First-principles data

## Sb₅Se₈ (F4̄3m)
r2SCAN meta-GGA results
volume: 32 Å³/atom

## Mg5SSe4 (Immm), (010) surface, 10.8 Å film
r²SCAN+D3(BJ) results
electron affinity: 2.8 eV

## CsSrN₉ (C2/c), point defect C_N (site 2 of 5), 1/36 substitution
DFT (PBEsol) results
net spin moment of the cell: 1 μB
largest spin moment on one atom: 0.251 μB

## LiH₃NI (P2₁), neutral point defect Va_H (site 1 of 3), periodic cell with 24 atoms
r²SCAN+D3(BJ) results
net spin moment of the cell: 1 μB

## Nb₄Pt (Fmmm)
HSE06 hybrid DFT results
remark: doubtful: it includes the strain energy of another functional's geometry
formation energy: -0.3 eV/atom

## BiSb5Se6Te3 (P1), neutral Bi interstitial, 30-atom cell, from the pure elements
rev-vdW-DF2 results
remark: doubtful: it includes the strain energy of another functional's geometry
formation energy: 2.0 eV

## Sn₃Cu₂Ag (R3̄c)
r2SCAN meta-GGA results
density of states within about 0.4 eV of the Fermi level: 0.335 states/eV per atom
energy of mixing from SnCu and SnAg in the P63/mmc structure: 27.53 meV/atom

## VIr2Zn (P4/mmm), Ga substituting for Zn, 1 in 8
HSE06 hybrid DFT results
density of states within about 0.4 eV of the Fermi level: 0.513 states/eV per atom

## Li₂MnBr₅ (Cm)
r²SCAN+rVV10 results
largest spin moment on one atom: 3.853 μB

## CdZn₄S₃Se₂ (I4̄m2), (100) slab, 3.9 Å thick film
HSE06 hybrid DFT results
theoretical smallest direct gap: 3.039 eV

## CuGe2As3 (Cm)
r²SCAN+SOC results
density of states within about 0.4 eV of the Fermi level: 0.106 states/eV per atom

## Cd₂SnZn₂Te₅ (Cm), neutral point defect Va_Te (next to 2 Zn), periodic cell with 30 atoms
HSE06 hybrid DFT results
theoretical widest gap near the Fermi level: 1.056 eV
theoretical gap between filled and empty levels: 1.056 eV

## LaY₂Cu (P4/mmm), (110) slab, 9.9 Å thick film
vdW-DF-C09 results
remark: doubtful: it includes the strain energy of another functional's geometry
surface energy: 1.2 J/m2

## FePt4Ni4 (I4/mmm)
r2SCAN meta-GGA results
formation energy: -0.2 eV/atom

## NbVMo₃ (Cmcm), (110) slab, 8.5 Å thick film
HSE06 hybrid DFT results
work function: 4.2 eV

## Sc₄SbS₂ (Cmcm)
HSE06 hybrid DFT results
formation energy: -1.6 eV/atom

## Cs₂NaScH₆ (Fm3̄m), (110) slab, 12.5 Å thick film
WC results
surface energy: 0.3 J/m2

## Fe₄Rh₄Ni₅ (P1̄), neutral point defect Fe_Rh, periodic cell with 26 atoms
r²SCAN+rVV10 results
density of states within about 0.4 eV of the Fermi level: 0.661 states/eV per atom
spin polarisation near the Fermi level: -40.85 %
net spin moment of the cell: 41.01 μB
largest spin moment on one atom: 3.275 μB

## Nb₃V₂CN₄ (P3m1), point defect Bi_Nb (site 1 of 3), 1/12 substitution
HSE06 hybrid DFT results
remark: doubtful: the cell may not be fully relaxed
density of states within about 0.4 eV of the Fermi level: 0.258 states/eV per atom

## CuAuO2 (P63/mmc), (10-10) surface, 10.3 Å film
HSE06 hybrid DFT results
remark: doubtful: it includes the strain energy of another functional's geometry
surface energy: 0.5 J/m2

## GaAs (P42/mnm), Bi substituting for As, 1 in 16
HISS results
theoretical widest gap near the Fermi level: 1.390 eV
theoretical gap between filled and empty levels: 1.390 eV
lab value: undoped GaAs (phase not stated): band gap 1.42 eV (crystalline material)

## Sc₂ZrAlC (P4/mmm), point defect P_C, 1/6 substitution
DFT (PBEsol) results
density of states within about 0.4 eV of the Fermi level: 0.430 states/eV per atom

## HfB (Cmcm), (001) surface, 6.4 Å film
optB86b-vdW results
density of states within about 0.2 eV of the Fermi level: 0.578 states/eV per atom

## RbNiInCl₆ (P312), (112̄0) slab, 12.7 Å thick film
r2SCAN meta-GGA results
electron affinity: 5.0 eV

## FeCo₆Ge (P6̄m2)
r2SCAN meta-GGA results
density of states within about 0.4 eV of the Fermi level: 0.958 states/eV per atom
spin polarisation near the Fermi level: -68.12 %
largest spin moment on one atom: 2.923 μB

## MgCd₂SSe₂ (P3m1), (112̄0) slab, 9.7 Å thick film
DFT (PBEsol) results
work function: 5.0 eV

## Ti₃V₂N₄ (C2/m), (001) slab, 18.6 Å thick film
r2SCAN meta-GGA results
surface energy: 2.7 J/m2

## V₁₅SiAl₈C₈ (P3m1)
HSE06 hybrid DFT results
density of states within about 0.4 eV of the Fermi level: 0.400 states/eV per atom

## Ge₆SSeTe₄ (Pm), neutral point defect Va_Ge (next to 2 S, 2 Se and 2 Te), 24-atom supercell, referenced to the pure elements
r²SCAN+SOC results
remark: doubtful: it includes the strain energy of another functional's geometry
formation energy: -0.1 eV

## Cs2MnF2Cl4 (I4/mmm), (100) surface, 13.8 Å film
HSE06 hybrid DFT results
largest spin moment on one atom: 2.835 μB

## MoMnCo₂ (P4/mmm), point defect Zn_Mn, 1/8 substitution
DFT-LDA results
density of states within about 0.4 eV of the Fermi level: 0.992 states/eV per atom
spin polarisation near the Fermi level: -2.03 %
net spin moment of the cell: 5.267 μB
largest spin moment on one atom: 0.951 μB

## SnTe₅ (P2/m), (100) slab, 16.4 Å thick film
r2SCAN meta-GGA results
surface energy: 0.3 J/m2